Calculated properties

AM05 gives Ca2MgPt4Al3 (#115) a density of electronic states g(E) within roughly 0.4 eV on either side of the Fermi level of 0.443 states/eV per atom.
optB88-vdW gives gallium replacing manganese (Ga_Mn) in a sheet of VMn3Te8 (1 in 9) a density of electronic states g(E) within roughly 0.4 eV on either side of the Fermi level of 0.528 states/eV per atom, a near-EF spin polarization of 33.20 % and a largest local spin magnetic moment μ_spin of 3.150 Bohr magnetons.
HSE06 gives molybdenum replacing tantalum (Mo_Ta) in 211 MAX phase Ta2AlC (1 in 16) a density of electronic states g(E) within roughly 0.4 eV on either side of the Fermi level of 0.268 states/eV per atom.
HSE06 gives sulfur replacing oxygen (S_O) (site 3 of 3) in Ca6O5F (#12) (1 in 15) a density of electronic states g(E) within roughly 0.4 eV on either side of the Fermi level of 0.187 states/eV per atom.
r2SCAN+rVV10 predicts that Au substituting for Co in L12 TaCo3 (Pm-3m) (1 in 24) has a density of electronic states g(E) within roughly 0.4 eV on either side of the Fermi level of 0.783 states/eV per atom.
rev-vdW-DF2 predicts that lead replacing zirconium (Pb_Zr) in Hf3Zr3NbN8 (#166) (1 in 6) has a density of electronic states g(E) within roughly 0.4 eV on either side of the Fermi level of 0.260 states/eV per atom.
LDA gives Zr3AlO (#63) a density of electronic states g(E) within roughly 0.4 eV on either side of the Fermi level of 0.644 states/eV per atom.
HSE06 gives Sc2Rh3Ga (P-3m1) a density of electronic states g(E) within roughly 0.4 eV on either side of the Fermi level of 0.173 states/eV per atom.